* ordered Ga₀.₅Al₀.₅N [Pmn2₁, #31]: HSE06 formation energy -1.02 eV per atom
* AuSiSb [Cc, #9]: r2SCAN+D4 formation energy -0.04 eV per atom
* SrAl₅ [P6/mmm, #191]: PBE formation energy -0.14 eV per atom
* ZnSb2 [I4122]: r2SCAN+rVV10 formation energy 0.02 eV per atom
* Cd₂SbP₂Br [C2/c, #15]: r2SCAN+rVV10 formation energy -0.35 eV per atom
* NaAgTe [P4/nmm, #129]: r2SCAN+rVV10 formation energy -0.64 eV per atom
* AsOBr [Pbcm, #57]: r2SCAN+rVV10 formation energy -0.89 eV per atom
* Mo₂H [P3̄1m, #162]: PBEsol formation energy 0.14 eV per atom
* LiCaLaSe3 [Imm2]: r2SCAN+rVV10 formation energy -2.08 eV per atom
* ScGe₂F₇ [Immm, #71]: r2SCAN+D4 formation energy -2.97 eV per atom
* Zn₁₄I₂O₂₁ [P3̄, #147]: r²SCAN formation energy -1.19 eV per atom
* Lu₅Ir₂ [C2/c, #15]: r²SCAN formation energy -0.75 eV per atom